Simulation summary

Calculations on ordered Cs0.5K0.5NaSe (space group P-4m2, no. 115) with DFT-HSE06 (remark: doubtful: it includes the strain energy of another functional's geometry) yield a mixing enthalpy with respect to F-43m KNaSe and F-43m CsNaSe of 9.147 meV per atom.